DFT results

compound, symmetry, theory, remark, Pugh ratio (K/G), longitudinal speed of sound [km s⁻¹], transverse speed of sound [km s⁻¹], average elastic wave velocity v_m [km s⁻¹], Debye temp. [K], minimum lattice thermal conductivity κ_min [W/mK]
MnCoNiSi (manganese cobalt nickel silicide), "F-43m, No. 216", r2SCAN, "metallic, and in good metals electrons carry most of the heat", 2.01, 6.64, 3.63, 4.05, 536, 1.5